First-principles data

Task: estimate the r2SCAN result for an O atom (bonded to 4 In; 3.93 Å from the defect) at an O vacancy holding one H (charge -1; as H on metal; the missing O was bonded to 3 In and 1 Zn; nearest metals In at 1.7 Å, In at 2.3 Å, In at 2.5 Å, In at 2.5 Å and Zn at 3.5 Å) in amorphous In-Zn mixed oxide with a molar In-to-Zn ratio of 1:1 (remark: not checked against measurements; a learned potential made the glass; it may ionize in a larger cell; metals trap two of the electrons, and in HSE06 such forms are almost never as stable as charge +1; without the cell's charged background, about 0.2 eV higher per unit of positive charge; with the core hole its sign may differ).
Answer: O 1s binding energy shift in the initial-state approximation, relative to the O mean in the pristine film -0.26 eV and initial-state O 1s core-level binding energy shift relative to the same atom in the defect-free structure -0.10 eV

Q: What does PBEsol ΔSCF on r2SCAN+rVV10 geometries give for a Cl atom (bonded to Al of the surface) of reacted Cl2 (split into Cl (on O) and Cl (on Al)) on clean α-Al<sub>2</sub>O<sub>3</sub>(0001) surface (coverage 0.73 × 10¹⁴ cm⁻²) (remark: not checked against measurements; other products may be lower)?
A: The Cl 2p3/2 binding energy minus that of Cl bonded to Cl in gaseous Cl<sub>2</sub> is -5.05 eV.